DFT results

- MgZnO₂ [Pmn2₁, No. 31]: PBE lowest optical phonon at the zone centre (negative if imaginary) 111.9 cm⁻¹, mean electronic relative permittivity 3.729, long-wavelength refractive index (mean over directions) 1.931
- orthorhombic Na₂CrO₄: LDA (remark: doubtful) lowest optical phonon at the zone centre (negative if imaginary) -35.73 cm⁻¹
- tetragonal PbTiO₃ [P4mm, No. 99], +3% uniaxial strain along [110]: PBEsol (remark: doubtful) lowest optical phonon at the zone centre (negative if imaginary) 48.60 cm⁻¹
- tetragonal CsAuCl₃ perovskite [I4/mmm, No. 139], +2.4% uniaxial strain along [001], other dimensions held: PBEsol lowest optical phonon at the zone centre (negative if imaginary) 31.80 cm⁻¹
- alpha-Zr [P63/mmc]: PBEsol lowest optical phonon at the zone centre (negative if imaginary) 68.21 cm⁻¹
- alpha-quartz SiO₂, +1.5% biaxial strain in the (0001) plane: PBEsol lowest optical phonon at the zone centre (negative if imaginary) 109.9 cm⁻¹
- RbAgF3 [Pm-3m], +1% uniaxial strain along [111]: SevenNet-0 (machine-learned potential) lowest optical phonon at the zone centre (negative if imaginary) 62.71 cm⁻¹
- HgO [P3₂21, No. 154], -0.75% biaxial strain in the (0001) plane: LDA lowest optical phonon at the zone centre (negative if imaginary) 38.05 cm⁻¹
- ScRu₃C [Pm-3m, No. 221]: PET-OMat-S (machine-learned potential) lowest optical phonon at the zone centre (negative if imaginary) 126.2 cm⁻¹
- TeSe₂ [P4₃2₁2, No. 96]: PBE lowest optical phonon at the zone centre (negative if imaginary) 32.89 cm⁻¹
- GaBSb₂ [P3m1, No. 156]: PET-MAD-S 1.6 (machine-learned potential) lowest optical phonon at the zone centre (negative if imaginary) 62.38 cm⁻¹
- WMoCuAl5 [P4/mmm]: EAM (force field) lowest optical phonon at the zone centre (negative if imaginary) 78.60 cm⁻¹